First-principles data

PBE+D3(BJ) run on PbGeO3 (R32) finished: CBM effective mass = 0.58 m₀
DFT (PBE) run on Ta4VC5 (R-3m, #166), (0001) biaxial strain, ε = +1% finished: relative change in the (0001) interplanar spacing = -0.761 %
DFT-LDA run on YScInN3 (P3m1, #156) finished: CBM effective mass = 0.47 m₀
DFT (PBEsol) run on FeSi-type RuSi, (001) biaxial strain, ε = -1.5% finished: average volume per atom = 13 Å3/atom
DFT (PBEsol) run on Ba4Zr2SnPbO12 (I4/mmm, #139), under +3.38% shear between [110] and [001] finished: computed smallest valence-to-conduction band gap at the same k-point = 1.292 eV
PET-OMat-S (machine-learned potential) run on Sb4AlP2As3 (I-4m2, #119) finished: average volume per atom = 29 Å3/atom
WC run on CsPbF3 (Pm-3m, #221), in the unit cell of CsCaF3 (remark: without LO-TO splitting) finished: highest phonon wavenumber at q = 0 (without LO–TO splitting) = 440 cm^-1
DFT (PBEsol) run on Li2ZnTiH8 (P-1), at 5 GPa finished: lattice parameter along the a axis = 5.003 Å, b = 5.417 Å, lattice parameter c = 6.515 Å, density = 2.700 g cm⁻³, ⟨dNN⟩ = 1.761 Å